Computed values

formula  symmetry  functional  result
LaRh2Al9  I41/amd  r2SCAN  reflectivity at 450 nm 60 %; reflectivity at 550 nm 59 %; reflectivity at 633 nm 58 %; reflectivity at 650 nm 59 %
PtSn2Bi2Se2  C2/m  r2SCAN+rVV10  second-order elastic constant C46 -9.8 GPa
C8H14CuN4O6  P21  r2SCAN+rVV10  average volume of copper atoms by Bader partitioning 10.1 Å³; average volume of carbon atoms by Bader partitioning 6.2 Å³; average volume of oxygen atoms by Bader partitioning 16.0 Å³; average volume of nitrogen atoms by Bader partitioning 14.5 Å³; average volume of hydrogen atoms by Bader partitioning 4.2 Å³
Mg2Ag7Sn2Sb  Cmmm  r2SCAN  bare Drude plasma energy 5.59 eV; smallest principal value of unscreened ħω_p 4.53 eV; lowest plasmon excitation energy 10.52 eV; localized surface plasmon resonance quality factor −ε1/ε2 at 633 nm 0.59; solar energy absorption of an opaque layer 30 %; luminous transmittance T_lum for a 10 nm thin film 25 %
ScGaTe3  Pnma  r2SCAN+rVV10  cell volume per atom 31.5 Å³/atom
Ba3Pd4Cu4  I-43m  r2SCAN  CIELAB lightness L* 78; a* value 4; color parameter b* 4; CIELAB chroma C* 6
Ba2NpTaO6  C2/m  r2SCAN+U  Vzz(Ba) -4.93 ×10²¹ V/m²; EFG asymmetry parameter η at the Ba site 0.84; Ba quadrupolar coupling magnitude 28.1 MHz; position of the highest-frequency peak in the barium NQR spectrum 15.6 MHz; Vzz(Ta) -2.28 ×10²¹ V/m²; EFG asymmetry parameter η at the Ta site 0.62
Zr3Cu4Ge2  P-62m  r2SCAN  ρλ along the worst axis 34.5 ×10⁻¹⁶ Ω m²
beta-NaTiP2O7  -  r2SCAN+U  average electron effective mass 15.00 mₑ
Mn5As  Cmmm  r2SCAN  Mn 3d electron count per atom (filled states) 5.7; Mn 3d-band center vs. EF (occupied states) -3.02 eV; As 4s electron count per atom (filled states) 1.7; As 4s-band center vs. EF (occupied states) -12.21 eV; As 4p electron count per atom (filled states) 4.2; As 4p-band center vs. EF (occupied states) -4.67 eV
CoIrPt2  R3m  r2SCAN  size of the spin moment per cobalt atom with spin-orbit interaction included 2.15 μ_B; size of the spin moment per iridium atom with spin-orbit interaction included 0.34 μ_B
Tl4Dy3TmS8  R-3m  r2SCAN+rVV10  energy offset between the first and second valence bands 0.81 eV